Calculations on epsilon-copper(I) antimonide (No. 59) with r2SCAN yield a highest phonon frequency of 204 cm-1, a mean phonon frequency of 119 cm-1, a Debye temperature of the mean phonon frequency of 229 K, a widest phonon gap of 0 cm-1, a zero point energy of 22.2 meV/atom and an isochoric specific heat at 298 K of 0.310 J/(g K).
With r2SCAN+rVV10, we obtain for ordered WSe1.5S0.5 (No. 187) a compliances at 0 K (S11 + S12) of 3.91 1/TPa, a compliances at 0 K (S13) of -0.86 1/TPa and a compliances at 0 K (S33) of 21.5 1/TPa.
Calculations on SrTa2O6 (strontium metatantalate) (No. 12) (300 K) with r2SCAN yield a median speed (heat carriers along the worst direction) of 1.6 km/s and a median lifetime (heat carriers along the worst direction) of 15 ps.
With r2SCAN, we obtain for CaAg2O4 (No. 88) a highest mode slope of 4.3 cm-1/GPa, a highest mode Gruneisen parameter of 0.77, a least Gruneisen parameter of modes from 50 cm-1 of 0.2 and a bulk modulus of 108 GPa.
Calculations on Ag5AuF6 (No. 12) with r2SCAN + spin-orbit coupling (remark: The undoped crystal's own electrons and holes change the coefficient by 10 μV/K or more up to 10¹⁸ per cm³ at 600 K and up to 10²⁰ at 900 K, and the second set's often at heavier doping and lower temperature too. Those values, of which some even have their sign reversed, hang on the gap, and on giving electrons and holes the same relaxation time. r2SCAN usually makes a gap too narrow. HSE06 gives these bands a gap of 1.76 eV) yield a undoped conductivity over relaxation time (best conducting, 600 K) of 0.017 ×10¹⁸ per Ω m s, a undoped conductivity over relaxation time (best conducting, 900 K) of 0.30 ×10¹⁸ per Ω m s, a undoped conductivity over relaxation time (second, 600 K) of 0.011 ×10¹⁸ per Ω m s, a undoped conductivity over relaxation time (second, 900 K) of 0.18 ×10¹⁸ per Ω m s, a undoped conductivity over relaxation time (third, 600 K) of 0.0065 ×10¹⁸ per Ω m s and a undoped conductivity over relaxation time (third, 900 K) of 0.12 ×10¹⁸ per Ω m s.
Calculations on RbZn(SO4)Cl (P21/c) with r2SCAN yield a highest phonon frequency of 1271 cm-1, a highest longitudinal phonon frequency at gamma of 1271 cm-1, a mean phonon frequency of 387 cm-1, a Debye temperature of the mean phonon frequency of 742 K, a widest phonon gap of 310 cm-1 and a zero point energy of 72.0 meV/atom.
Calculations on MnNb2O6 (Pbcn) with r2SCAN+U yield a highest phonon frequency of 864 cm-1, a mean phonon frequency of 368 cm-1, a Debye temperature of the mean phonon frequency of 706 K, a widest phonon gap of 0 cm-1, a zero point energy of 68.5 meV/atom and an isochoric specific heat at 298 K of 0.505 J/(g K).
With r2SCAN, we obtain for BaSn (Cmcm) a mean phonon frequency of 83 cm-1, a Debye temperature of the mean phonon frequency of 159 K, a widest phonon gap of 24 cm-1, a zero point energy of 15.4 meV/atom and an isochoric specific heat at 298 K of 0.192 J/(g K).